DFT results

bare α-Al2O3(0001), surface Al atom (bonded to 3 O, and to F of the adsorbate; 0.3 Å above the adsorbate-free surface's top heavy atom) beside intact adsorbed ClF3, coverage 0.73 per nm² | r2SCAN ΔSCF on r2SCAN+rVV10 geometries (remark: its lab check passed, but had no case like this; its calibration, in a metal, may not carry over; at best metastable, as a reacted form is lower) | Al 2p3/2 core-level binding energy (CLBE, from the surface's pre-adsorption vacuum level, aligned to one measured peak): 78.70 eV